Computed values

## α-cristobalite SiO2(101) with 4.9 single silanols per nm², C atom (in C9H16HfN2; bonded to H, 2 C and Hf; one of 5 alike) of the adsorbed product of the step O-Hf(C5H5)(NMe2)2* + H → O-Hf(C5H5)(NMe2)(NMeCH2)* + H2 (earlier: HfCp(NMe2)3 binds at O-H and loses NMe2 as HNMe2), coverage 0.61 per nm²
HSE06 ΔSCF on r2SCAN+rVV10 geometries results
remark: not checked against measurements; the product may have lower forms
C 1s binding energy shift relative to C bonded to H, 2 C and Hf in gas-phase HfCp(NMe2)3: 0.28 eV

## Ru(0001) surface with a 1/4 ML p(2×2) oxygen adlayer in hcp hollow sites, C atom (bonded to O and Ru, and to 3 Ru of the surface; one of 2 alike) of intact adsorbed RuCpEt(CO)2, coverage 0.99 per nm²
PBEsol ΔSCF on r2SCAN+rVV10 geometries results
remark: not checked against measurements; at best metastable, as a reacted form is lower
core-level C 1s binding-energy shift (relative to C bonded to O and Ru in gaseous RuCpEt(CO)2, after adding the adsorbate-free surface's work function): -1.72 eV

## bare Mo(110), C atom (in C4H10Ga; bonded to 2 H, C and Ga) of reacted GaEt3 (split into C4H10Ga (on Mo) and C2H5 (on Mo)), coverage 0.89 per nm²
r2SCAN ΔSCF on r2SCAN+rVV10 geometries results
remark: not checked against measurements; other products may be lower
core-level C 1s binding-energy shift (relative to C bonded to 2 H, C and Ga in gaseous GaEt3, after adding the adsorbate-free surface's work function): -1.15 eV
initial-state part of the C 1s shift (relative to C bonded to 2 H, C and Ga in gaseous GaEt3, after adding the adsorbate-free surface's work function): 1.00 eV
final-state (screening) part of the C 1s shift (relative to C bonded to 2 H, C and Ga in gaseous GaEt3, after adding the adsorbate-free surface's work function): -2.15 eV